Calculations on trigonal Hf2SeTe3 [P3m1, no. 156] with r2SCAN+rVV10 yield an electronic density of states near the Fermi level (within about 0.4 eV) of 0.218 states/eV per atom.
With MACE-MPA-0 (machine-learned potential), we obtain for monoclinic HfN3Zr2 [C2/m, no. 12] a mean atomic volume of 12.0 Å³/atom.
Calculations on a carbon-for-nitrogen substitution (CN) (site 2 of 4) in monoclinic GeMg2N4Si [Pc, no. 7] (1 in 16) with revTPSS yield a total spin moment m_s of the cell of 1 μB and a maximum site-projected spin moment of 0.332 μB.
Calculations on YB6 [Pm-3m] with LDA yield a lattice parameter a of 4.041 Å, a D_calc of 3.869 g/cc, an average nearest-neighbor distance of 1.802 Å and a minimum distance between any two atoms of 1.608 Å. Experiment gives it a = 4.113 Å (cubic, CsCl type) and a density of 3.72 g/cm³ (288 K).